amorphous InGaZnO4 cooled from the melt at 3 K/ps, O atom (bonded to 1 In, 1 Ga and 2 Zn; 2.81 Å from the defect) at an O vacancy holding one H (charge -1; as H on metal; the missing O was bonded to 2 In and 1 Zn; nearest metals In at 1.8 Å, In at 1.9 Å, Zn at 2.2 Å, Ga at 3.3 Å and Zn at 3.5 Å) by HSE06 on r2SCAN geometries (remark: such values missed their lab check; a learned potential made the glass; it may ionize in a larger cell; metals trap two of the electrons, and in HSE06 such forms are almost never as stable as charge +1) → ¹⁷O quadrupolar coupling constant C_Q 2.78 MHz